DFT results

Q: What does r2SCAN+rVV10 give for LaMn2SnBi5 in R3m?
A: The D_calc is 8.86 g/cm3, the decomposition energy (negative if stable) is 122 meV/atom, the cohesive energy is 3.24 eV/atom and the total DOS at the Fermi energy is 0.64 per eV per atom.

Task: estimate the r2SCAN meta-GGA result for Ra2SiO4 in P-3m1.
Answer: D_calc 7.04 g/cm3, decomposition energy (negative if stable) 95 meV/atom and cohesive energy 5.78 eV/atom